First-principles data

When the Mg$_{\mathrm{Si}}$–S$_{\mathrm{O}}$ pair in quartz (silicon(IV) oxide) (P3$_2$21) (charge +1, spin 1/2, about C1 symmetry, nucleus: S with 1 O at 1.59 Å and 1 Si at 2.32 Å, part of the defect and with the most spin) is calculated with DD-PBE0 on HSE06 geometries (remark: this charge is never the stable one; the isotropic part lacks core polarization), the ³³S Fermi contact hyperfine coupling is 68.6 MHz and the uniaxial hyperfine constant (A∥ − a)/2 of sulfur-33 is 81.2 MHz. We ran r²SCAN+rVV10 on rev-vdW-DF2 geometries on an ordered monolayer of the carboxylic acid C13H26O2 (R-COOH → RCOO* + H*, R = dodecyl, H* on a surface anion) on clean rutile TiO$_2$(110) slab (packing density 5.23 molecules/nm², 2 per supercell) (remark: not checked against measurements; sensitive to the slab's thickness; not every molecule is bonded to the surface; protons moved, so the layer isn't quite the equation's product) and found that its ΔE$_{rxn}$ per molecule (vs uncoated surface + gas, negative if favourable) is -2.39 eV. When N on O's site with added F near the interface of amorphous HfO2 on amorphous In2O3 (2.3 Å into the amorphous In2O3 from interface 1) is calculated with HSE06 (remark: one site in one model; a metastable level; the glass itself may hold the carrier; includes a wider rearrangement of the stack; its depth differs with its charge; this method missed its lab check), the +5/+4 CTL referenced to the VBM of amorphous In$_2$O$_3$ is 0.55 eV. When the aqueous conversion of [Pb(C3H3O4)(H2O)3]⁺ (roughly square pyramidal, singlet, ligand bound by 2 carboxyl O, protonated at carboxyl O) to [Pb(C3H3O4)(H2O)2]⁺ (seesaw, singlet, ligand bound by 2 carboxyl O, protonated at carboxyl O) (balanced by liquid water; ligand, in any protonation state: malonate) is calculated with PBE0-D3(BJ)/SMD//B3LYP-D4 with no outer waters (remark: not checked against measurements), the standard Gibbs energy difference (products − reactants) at 25 °C is -1.4 kJ/mol. When the aqueous reaction with reactants HCl and GeF$_2$(OH)(OSiH$_3$) and products SiH$_3$(OH) and GeF$_2$Cl(OH) (1 M undissociated species in pure water, implicit solvent only) is calculated with r²SCAN-D4/SMD//B3LYP-D4 (remark: checked against only a few measurements), the G(products) − G(reactants) at 25 °C is -24.3 kJ/mol. We ran r2SCAN on a Ga atom (bonded to 4 O; 3.65 Å from the defect) at an O vacancy (charge +2; the missing O was bonded to 2 In and 1 Ga; nearest metals Ga at 2.0 Å, In at 2.4 Å, In at 2.4 Å, Zn at 3.1 Å and Ga at 3.3 Å) in amorphous In-Ga-Zn oxide (In:Ga:Zn = 2:1:2) (remark: such values missed their lab check; a learned potential made the glass; the sign means little, as η is near 1) and found that its ⁷¹Ga quadrupole coupling C_Q (eQV_zz/h) is 7.4 MHz and its quadrupole asymmetry parameter η is 0.94. When an ordered monolayer of the alcohol C10H5F17O (R-OH → RO* + ½ H2, R = 1H,1H,2H,2H-perfluorodecyl) on pristine Ni(111) (packing density 3.21 molecules/nm², 1 per supercell) is calculated with r²SCAN+rVV10 on rev-vdW-DF2 geometries (remark: not checked against measurements; uncertain by about 0.2 μB), the m$_{spin}$(coated FM slab) − m$_{spin}$(uncoated FM slab) is -0.4 μB per molecule. We ran HSE06 on the Au$_{\mathrm{Si}}$–Fe$_{\mathrm{i}}$ pair in diamond cubic elemental silicon (Fd$\bar{3}$m) (charge +1, spin 1, about Cs symmetry, nucleus: Si with 4 Si at 2.34 to 2.40 Å and 1 Fe at 2.57 Å, 2.57 Å from the atom with the most spin) (remark: may be spin-contaminated) and found that its atomic spin population (Voronoi partitioning) is 0.013 electrons, its s-projected spin magnetization within the atom's PAW sphere is 0.003 electrons, its p-projected spin magnetization within the atom's PAW sphere is 0.015 electrons and its integrated d spin density inside the atomic PAW sphere is -0.006 electrons. We ran HISS on the Nb$_{\mathrm{Hf}}$–Si$_{\mathrm{Hf}}$ pair in baddeleyite-type hafnium(IV) oxide (spin state with total moment 1 μB for defect charge +2 and 0 μB for defect charge +1) (remark: the same atoms are lower as another defect; such values missed their lab check) and found that its E$_{rel}$ (q = +2, from the q = +1 geometry) is 1.34 eV, its mean number of phonons emitted (Huang–Rhys factor) on relaxing in charge state +2 from the charge +1 geometry is 39, its ħω_eff, charge state q = +2, along the +2/+1 configuration coordinate is 29 meV, its E$_{rel}$ (q = +1, from the q = +2 geometry) is 1.56 eV, its mean number of phonons emitted (Huang–Rhys factor) on relaxing in charge state +1 from the charge +2 geometry is 43 and its ħω_eff, charge state q = +1, along the +2/+1 configuration coordinate is 32 meV. We ran r²SCAN ΔSCF on HSE06 geometries on an O atom (bonded to 1 H at 0.97 Å and 2 Si at 1.77 to 1.80 Å; bonded to the added H; 0.9 Å into the amorphous SiO2 from the interface at the Si face (0001) of 4H-SiC) at interstitial H (charge +1; 1.4 Å into the amorphous SiO2 from the interface at the Si face (0001) of 4H-SiC) in a stack of SiO$_2$ (nitrided) on SiC (4H polytype, polar planes) (remark: atoms' shifts narrowly missed their lab check; one small model of the interface) and found that its change in the same atom's O 1s binding energy on introducing the defect is 3.67 eV. When Zr(CH$_3$O)(CH$_3$) at Al-terminated ZrAl$_3$(110) (D0₂₃ phase) is calculated with rev-vdW-DF2 (remark: this method missed its lab check), the E$_{form}$ using solid Zr and CH$_4$, H$_2$O and H$_2$ gases as references is -0.59 eV. We ran HSE06 on r²SCAN geometries on an O atom (bonded to 3 In at 2.08 to 2.17 Å) in amorphous oxide with a metal composition of In:Ga:Zn = 3:1:1 (quenched structure 5, no defects) (remark: such values missed their lab check; a learned potential made the glass) and found that its electric quadrupole coupling constant C_Q of the O-17 nucleus is 5.28 MHz. When [Pt(HSO$_4$)(H$_2$O)$_3$]⁺(aq) = [Pt(SO$_4$)(H$_2$O)$_3$](aq) + H⁺(aq) (ligand, in any protonation state: sulfate) is calculated with ωB97M-V/C-PCM//B3LYP-D4 with no outer waters and a literature proton hydration energy (remark: the same calculation in ωB97M-V/SMD missed its lab check), the pK_a at 25 °C is -8.9. We ran r2SCAN on titanium diffusion by exchange with a vacancy in tetragonal iridium(IV) oxide (P4$_2$/mnm) (substitutional on the Ir site, paired with V_Ir) (remark: not checked against measurements) and found that its E$_b$(solute–vacancy), with E$_b$ > 0 for attraction is 0.28 eV. When a Si dangling bond (backed by two Si and one Ge, a centre of the Pb family) near the interface of SiO$_2$/Si$_{0.5}$Ge$_{0.5}$(001) strained to Si (0.9 Å into the Si0.5Ge0.5 from interface 1, total charge -1, reaction: Si-H + H in a bond of the channel → bare Si + H2) is calculated with HSE06 (remark: one path at one site in one model; the bonds that change differ from those named; the products have a lower arrangement; this method missed its lab check), the energy of the final state relative to the neutral dangling bond alone, H2 in the gas and an electron at the conduction edge of Si0.5Ge0.5 is -0.16 eV. When the elementary step SiH$_3$N(CH$_3$)$_2$* → SiH$_2$N(CH$_3$)$_2$* + H* on TaSi$_2$(10$\bar{1}$2) (Si termination) with CH$_3$O pre-adsorbed at 7.9 per nm² (slab area 1.53 × 10⁻¹⁴ cm² per cell) is calculated with rev-vdW-DF2 (remark: the layer has a lower arrangement that the search missed; the surface itself rearranges; counts from the reactant's rearranged layer; the top may be too high, as its layer is in a higher form than the reactant's; the search may have missed a lower arrangement of the layer; may include a further rebuilding of the surface), the Si-H separation at the saddle point for the dissociating bond is 2.19 Å, the ν$_{imag}$ of the transition state (magnitude, slab frozen) is 284 cm-1, the total net Bader charge of the adsorbed species in the TS geometry is -0.91 e and the zero-point energy contribution to the forward activation barrier is 0.00 eV. We ran PBEsol on CaTiO$_3$ perovskite (2 In_Ti + 1 O vacancy per 8 f.u.) (most favorable arrangement found, cell and ions relaxed, space group P1, referred to pseudo-cubic axes a ≤ b ≤ c) (remark: not checked against measurements) and found that its cell parameter a is 3.837 Å, its lattice constant b is 3.872 Å, its lattice constant c is 3.885 Å, its V/f.u. is 57.71 Å³, its avg. ∠M–X–M (X = anion linking MX₆ octahedra) is 149.8 deg and its maximum deviation from 90° of the angles between lattice vectors is 1.4 deg. We ran rev-vdW-DF2 on the reaction Ir(MeCp)(chd)* → Ir(cyclo[CH2CHCHCHCHCH])(MeCp)* + H* on Ir(211) precovered with 1.6 (MeCp) per nm² (1.82 nm² cell, chd: 1,3-cyclohexadiene) and found that its C-H separation at the saddle point for the dissociating bond is 1.49 Å, its ν$_{imag}$ of the transition state (magnitude, slab frozen) is 832 cm-1, its total net Bader charge of the adsorbed species in the TS geometry is -0.37 e and its zero-point energy contribution to the forward activation barrier is -0.11 eV. When H2 adsorbed on Al/Sc-terminated Al3Sc(111) precovered with 6.0 I per nm² (1.16 nm² cell) is calculated with r²SCAN+rVV10//rev-vdW-DF2 (remark: the same calculation in rev-vdW-DF2 missed its lab check on clean surfaces; it binds differently on the clean surface), the shift in adsorption energy vs. the clean surface (positive if weaker) is 0.26 eV. We ran ωB97M-V//r²SCAN+rVV10 on the reaction GaCl3(g) → GaCl2* + Cl* (dissociative adsorption; GaCl2 goes to the Ga atom and Cl to the N atom) at two top atoms that face each other across a trough (bare Ga and bare N) on GaN(10$\bar{1}$0) clean surface (slab model with a 1.32 nm² lateral cell) (remark: not checked against measurements) and found that its adsorption energy prior to reaction, negative for binding is -3.32 eV. We ran RPBE//r²SCAN+rVV10 on the etch step (*Ge)(*Si)(*SiF)GeF + F(g) → (*Ge)(*Si)GeF2 + *SiF• (F• breaking the Ge-Si dimer bond, from the Ge side) on Si$_{0.5}$Ge$_{0.5}$(100) 2×1 with a single F bonded to each dimer atom (at a site where one Ge atom starts bonded to F at 1.74, Si at 2.40, Si at 2.47, Ge at 2.44 Å, 1.22 nm² cell) (remark: r2SCAN+rVV10 missed its lab check on barriers; a barrierless path may exist; a lower path may exist; any barrier to the etchant's arrival is left out; its electronic state is in doubt; one random arrangement of the alloy; semilocal DFT tends to lower or remove radicals' barriers; the saddle covers only a later part of the step) and found that its activation energy from the initial state is 0.31 eV and its E$_{TS}$ relative to the separated reactants is -2.55 eV. When the reaction O-H* + AlMe3 → O-AlMe2* + CH4 (first ligand exchange) on GaAs(110) fully covered by OH on the top Ga sites and H on the top As sites, one per site (slab model with a 1.35 nm² lateral cell) is calculated with r²SCAN+rVV10, the ΔE$_{ZPE}$ of the intrinsic activation barrier (adsorbed state → TS) is -0.11 eV, the zero-point energy correction to the transition-state energy relative to the separated reactants is -0.01 eV, the zero-point energy correction to the adsorption energy before reaction is 0.10 eV and the zero-point correction to ΔE$_{rxn}$, from the separated reactants to the separated products is 0.08 eV. When an additional He atom in a-Ru$_{50}$Ta$_{50}$ (in one cell, at the most stable site, with nearby atoms Ta 1.89, Ta 2.22, Ru 2.37 Å away) is calculated with r2SCAN (remark: a learned potential made the glass), the Bader charge on He is -0.13 e, the approximate volume change per added He atom is 6.8 Å³ and the max. host atom displacement (Ta moves most) is 0.44 Å. When a Cl atom (bonded to Ta, and to Al of the surface; one of 4 alike) of intact adsorbed TaCl5 on clean AlN(10$\bar{1}$0) (adsorbed at an areal density of 1.08/nm²) is calculated with r²SCAN+rVV10 (remark: partly dissociated, with a bond stretched by over 18%; at best metastable, as a reacted form is lower), the Cl-Ta bond distance is 2.60 Å, the Cl–Al bond length to the surface is 2.29 Å and the vertical offset Δz from the highest non-H atom of the pre-adsorption surface is 2.0 Å. When the Mg$_{\mathrm{In}}$–Mo$_{\mathrm{In}}$ pair in bixbyite diindium trioxide (Ia$\bar{3}$) (charge +1, spin 1/2, on the In site with 6 O at a mean 2.18 Å and the In site with 6 O at a mean 2.19 Å, about C1 symmetry, nucleus: O with 1 Mo at 1.94 Å and 3 In at 2.29 to 2.32 Å, 1.94 Å from the atom with the most spin) is calculated with HSE06, the smallest-magnitude principal value of the ¹⁷O hyperfine tensor is 2.81 MHz, the oxygen-17 hyperfine interaction tensor eigenvalue with the middle absolute value is 4.66 MHz, the ¹⁷O principal hyperfine coupling constant (largest in magnitude) is -18.4 MHz and the A$_{iso}$^core(¹⁷O) is 3.67 MHz. We ran HSE06 on vanadium (V, which isn't a vacancy) on La's site in hexagonal La2O3 (P-3m1) (net spin 0 μB at charge +2 and 1 μB at charge +1) (remark: the host also self-traps holes; such values missed their lab check) and found that its full width at half maximum of the emission band at 0 K for hole capture at charge +1 is 0.53 eV. When an ordered substitutional alloy with Si occupying 1/16 of the Ge sites in germanium (Fd$\bar{3}$m) (R3m Ge$_{15}$Si cell, zero net charge, [111] tensile loading, transverse and shear stresses relaxed) is calculated with r2SCAN, the lateral strain normal to both the tensile axis and [1$\bar{1}$0] at 1% elongation is -0.2 %, the lateral strain normal to both the tensile axis and [1$\bar{1}$0] at 2.5% elongation is -0.4 %, the lateral strain normal to both the tensile axis and [1$\bar{1}$0] at 5% elongation is -0.6 %, the lateral strain normal to both the tensile axis and [1$\bar{1}$0] at 7.5% elongation is -0.8 %, the lateral strain normal to both the tensile axis and [1$\bar{1}$0] at 10% elongation is -1.0 % and the lateral strain normal to both the tensile axis and [1$\bar{1}$0] at 12.5% elongation is -1.1 %. When substitutional Cl_Co at the coincidence boundary between B20 CoSi (001) and Ru (0001) (area per solute 0.96 nm², surface cell ratio 5:15, relative rotation 11.6°, residual Ru strain 2.5% / -1.4%) is calculated with RPBE (remark: the same calculation in r2SCAN missed its lab check; an idealized interface, with no sites tried inside the Ru; the interface was relaxed in a higher electronic state; the host has moments that may be an artifact; the conductor would break within itself first), the Rice-Wang change in work of separation per solute atom, solute on the Ru fracture surface (negative if embrittling) is -4.84 eV. We ran binary-encounter-Bethe (BEB) theory on G0W0 levels//ωB97X-D3(BJ) on gaseous MoO2EtCl (name: chloro(ethyl)dioxomolybdenum) (remark: not checked against measurements) and found that its total ionization cross section at an incident electron energy of 100 eV is 16.2 Å², its total ionization cross section at an incident electron energy of 200 eV is 13.2 Å², its total ionization cross section at an incident electron energy of 500 eV is 7.93 Å² and its total ionization cross section at an incident electron energy of 1000 eV is 4.85 Å². We ran r²SCAN on HSE06 geometries on In$_{\mathrm{C}}$ in diamond (carbon) (charge +1, spin 1, about C3v symmetry, nucleus: C with 4 C at 1.52 to 1.55 Å, 2.28 Å from the atom with the most spin, mean of 6 alike) and found that its atomic spin population (Voronoi partitioning) is 0.039 electrons. We ran PBEsol on the band of the O-H stretch of hydrogen-bonded OH bonded to two Al (the lower in wavenumber of 2 such; one mode per cell) at the reacting site after the step O-H* + O-HfCl3* → (O)2HfCl2* + HCl (earlier: HfCl4 binds at O-H and loses Cl as HCl) on hydroxylated α-Al2O3(0001), with 15.3 bridging OH per nm² (1.4 nm² cell) (remark: not checked against measurements; the product may have lower forms) and found that its IR intensity per cell with the field normal to the surface is 130 km/mol. We ran PW6B95-D3(BJ)//ωB97X-D3(BJ) on the gas-phase protolysis ScCp2Cl + HBr → ScCp2Br + HCl (remark: the same calculation in ωB97M-V missed its lab check on transition metals' reaction enthalpies) and found that its molar reaction enthalpy Δ$_r$H at T = 298 K is -6.7 kJ/mol.